ScAl (space group Pm-3m), Mn migration by the vacancy mechanism, on Al's site, paired with a vacancy of Al by optB86b-vdW on r2SCAN geometries → magnetic moment of Mn at the transition state 1.57 μB
HfC (space group Fm-3m), Mn migration by the vacancy mechanism, on C's site, paired with a vacancy of C by DFT (r2SCAN) → local magnetic moment on Mn in the most stable configuration 2.85 μB, relaxation volume Ω_rel of the lowest-energy state 12.6 Å3, shortest Mn–Hf interatomic distance in the most stable configuration 2.28 Å, shortest Mn–C interatomic distance in the most stable configuration 2.45 Å
RhSi (space group Pnma), Mn migration by the interstitial mechanism, axes b < a < c by PBEsol on r2SCAN geometries → local magnetic moment on Mn in the most stable configuration 1.37 μB
Mo3Al (space group Pm-3n), Mn migration by the vacancy mechanism, on Mo's site, paired with a vacancy of Mo by PBEsol on r2SCAN geometries → magnetic moment of Mn at the transition state 1.44 μB